Computed values

Task: estimate the LDA result for As2 Se6 Sn3 (No. 147) (remark: doubtful: it includes the strain energy of another functional's geometry).
Answer: formation energy -0.17 eV/atom

Q: What does HSE06 give for Al9 N2 Y3 (No. 164)?
A: The formation energy is -0.36 eV/atom.

Q: What does PBEsol give for Br6 Cs2 K1 V1 (No. 225)?
A: The formation energy is -1.56 eV/atom.

Q: What does SevenNet-l3i5 (machine-learned potential) give for As2 Co2 Y1 (No. 139)?
A: The formation energy is -0.75 eV/atom.